Computed values

formula	symmetry	method	remark	result
cesium thallium chloride Cs3TlCl4	I4/mmm	r²SCAN+D3(BJ)-ATM	-	formation energy -2.0 eV/atom
CuK5O2Te	P4/mmm	r²SCAN	doubtful	electron effective mass m* 0.72 m_0